With HSE06, we obtain for CaHfO3 (Cmcm) a calculated smallest direct gap of 4.910 eV.
With GFN1-xTB (tight binding), we obtain for SnSi6C (P3m1) an electronic DOS in a window of about ±0.2 eV centered on the Fermi energy of 0.329 states/eV per atom.
Calculations on Cd5Sn3Se8 (R-3m) (under biaxial strain of -3% in the (0001) plane) with optPBE-vdW yield an electronic DOS in a window of about ±0.4 eV centered on the Fermi energy of 0.159 states/eV per atom, a strain energy per atom of 13.04 meV per atom and a mean in-plane stress σ_∥ (positive = tensile) of -2.689 GPa.
With HSE06, we obtain for alpha′-Ag3In (Pm-3m) (+5.4% shear strain between [110] and [001]) an electronic DOS in a window of about ±0.2 eV centered on the Fermi energy of 0.245 states/eV per atom, a Fermi velocity averaged over the Fermi surface of 14.05 10⁵ m/s and a shearing stress of 2.603 GPa.
Calculations on Ti3Mn2Fe (P4/mmm) (under biaxial strain of +3% in the (001) plane) with GAM (remark: doubtful) yield a magnetization M of 0.63 Bohr magnetons per atom.
Calculations on CsCl3 (R-3m) with r²SCAN (remark: doubtful) yield a hole conductivity effective mass (directional harmonic mean) of 2.204 mₑ.
With HSE06, we obtain for Rh2AuZn3 (Cmmm) an enthalpy of formation of -0.52 eV per atom.
With HISS, we obtain for Pb5Si2C (P3m1) a calculated band gap of 0.00 eV.
With mBEEF, we obtain for ordered Ge0.25Si0.75 (P3m1) (under biaxial strain of +1.2% in the (0001) plane) a cell volume per atom of 20.9 A^3/atom.
Calculations on defect chalcopyrite MnGa2S4 (under biaxial strain of -3% in the (001) plane) with SevenNet-0 (machine-learned potential) (remark: without LO-TO splitting) yield a highest phonon wavenumber at q = 0 (without LO–TO splitting) of 316 cm⁻¹.
Calculations on SrLaSi4 (I-4m2) with LDA yield a cell volume per atom of 21.2 A^3/atom.
Calculations on Pb2SnCdSe4 (Pm) with r²SCAN yield a mean Cd-site bond distance (CN = 4) of 2.680 angstrom.
With PBEsol, we obtain for CaHN (I4mm) (at the lattice parameters of SrHN) (remark: without LO-TO splitting) a highest phonon wavenumber at q = 0 (without LO–TO splitting) of 3198 cm⁻¹.
With rigid-ion Morse (force field), we obtain for SrMgO2 (P3121) (at the lattice parameters of BaMgO2) a lowest Γ-point phonon frequency excluding acoustic modes (imaginary reported as negative) of 32.25 cm⁻¹.
Calculations on VPt3 (Pm-3m) (+3% uniaxial strain along [001]) with r2SCAN+SOC yield an electronic DOS in a window of about ±0.2 eV centered on the Fermi energy of 0.946 states/eV per atom, a largest atomic spin magnetic moment of 1.695 μB and a maximum absolute local orbital moment of 0.045 μB. Measurements on unstrained VPt3 (phase not stated) find an ordered moment of 1 μB (for V, 1.7 K, atomically ordered).
With HSEsol, we obtain for YPtAl (P-62m) a cell volume per atom of 19.2 A^3/atom.
With r²SCAN, we obtain for SrLaPt2Ga2 (P-3m1) an ab-plane electron-phonon resistivity at room temperature of 24.04 μΩ·cm, a phonon resistivity ρ_ph parallel to c at room temperature of 53.57 μΩ·cm, an electron-phonon coupling strength λ of 0.526 and an average distance an electron travels between collisions at room temperature of 5.243 nm.
With B1WC, we obtain for HgSc2Se4 (P-42m) a calculated band gap of 1.94 eV.
Calculations on NbRu3 (P63/mmc) (at the lattice parameters of WRu3) with HISS yield a calculated band gap of 0.00 eV. When unstrained NbRu3 (phase not stated) is measured, the band gap is 0 eV (a metal, no gap).
With HSE06, we obtain for SrTiF5 (C2/c) a theoretical density of 3.282 g/cm3, a mean nearest-neighbour distance of 2.021 angstrom, a unit cell dimension a of 9.447 angstrom, a b-axis length of 6.844 angstrom, a unit cell dimension c of 7.945 angstrom and a lattice parameter β (conventional cell) of 114.8 deg.
Calculations on Ga2Se2Te (I41md) (-4.5% biaxial strain in the (110) plane) with r2SCANh yield a calculated band gap of 2.42 eV.
With r²SCAN, we obtain for K2AlInTe4 (I-42m) a hole conductivity effective mass (directional harmonic mean) of 0.656 mₑ.
With HISS+SOC, we obtain for Tl3Cd2Cl7 (I4/mmm) (remark: without LO-TO splitting) a highest phonon wavenumber at q = 0 (without LO–TO splitting) of 248 cm⁻¹.
Calculations on Mg3Y3CuSi2 (P-62m) with PBEsol yield a lowest Γ-point phonon frequency excluding acoustic modes (imaginary reported as negative) of 116.5 cm⁻¹.